Computed values

| formula | space group | case | theory | remark | surface formation energy [J/m^2] |
|---|---|---|---|---|---|
| Y2RhSn | P21/m | (010) surface, 7.7 Å film | r2SCAN+SOC | doubtful: it includes the strain energy of another functional's geometry | 1.24 |
| Ir5CoAl4 | P4/mmm | (110) surface, 4.2 Å film | PET-OMat-S (machine-learned potential) | - | 2.03 |
| ZrNbGa | P4/nmm | (100) surface, 3.8 Å film | optB88-vdW | doubtful: it includes the strain energy of another functional's geometry | 2.07 |
| Ba<sub>2</sub>Pt<sub>6</sub>SiAs(11-20) | R-3m | 6.7 Å film | PBEsol | - | 0.97 |
| MgAuZn<sub>2</sub>(100) | I-4m2 | 12.2 Å film | r2SCAN | - | 1.00 |
| SrMgZn<sub>2</sub>Si<sub>2</sub>(11-20) | P-3m1 | 8.4 Å film | PBEsol | - | 0.80 |
| HfAgZn(11-20) | P-6m2 | 4.5 Å film | r2SCAN | - | 1.43 |
| Ti<sub>2</sub>In<sub>5</sub>(100) | P4/mbm | 5.0 Å film | LDA | doubtful: it includes the strain energy of another functional's geometry | 1.42 |
| IrCoAl<sub>2</sub>(110) | P4/mmm | 6.2 Å film | HSE06 | doubtful: it includes the strain energy of another functional's geometry | 2.13 |
| AuAgCu<sub>2</sub>(110) | Pmmm | 8.8 Å film | r2SCAN+SOC | - | 1.17 |
| NbW3Mo2 | Imma | (110) surface, 8.1 Å film | PBEsol | - | 3.70 |
| RuPSe | P21/c | (010) surface, 11.8 Å film | MS1 | doubtful: it includes the strain energy of another functional's geometry | 1.23 |
| Ir<sub>4</sub>Ni(10-11) | R-3m | 7.0 Å film | PET-OMat-S (machine-learned potential) | - | 2.70 |
| Nb<sub>4</sub>Ni(010) | Fmmm | 6.4 Å film | PBEsol | - | 2.42 |
| AgZnGaS<sub>3</sub>(010) | Cm | 9.5 Å film | r2SCAN+D3(BJ) | doubtful: it includes the strain energy of another functional's geometry | 0.57 |
| TiRh<sub>2</sub>Sn(100) | I4/mmm | 6.1 Å film | HSE06 | doubtful: it includes the strain energy of another functional's geometry | 2.16 |
| PdZn8 | I4/mmm | (110) surface, 11.5 Å film | r2SCAN | - | 1.19 |
| Ba2CaReO6 | I4/m | (100) surface, 11.8 Å film | PBEsol | - | 0.98 |
| TaWMo(100) | Fmm2 | 6.4 Å film | EAM (force field) | - | 2.62 |
| Pb<sub>2</sub>CdSe<sub>3</sub>(10-10) | P-3m1 | 7.3 Å film | r2SCAN | - | 0.39 |
| MoCo<sub>3</sub>Al<sub>2</sub>(110) | P4/mmm | 5.8 Å film | MACE-MPA-0 (machine-learned potential) | - | 2.26 |
| dibarium nitride (Ba<sub>2</sub>N) | R-3m | (11-20) surface, 3.9 Å film | PET-OMat-S (machine-learned potential) | - | 0.11 |
| calcium nitride hydride (Ca<sub>2</sub>NH) | R-3m | (11-20) surface, 10.6 Å film | r2SCAN+rVV10 | - | 1.39 |
| Co<sub>2</sub>ZrGe<sub>2</sub>(100) | I4/mmm | 7.5 Å film | PBEsol | - | 2.36 |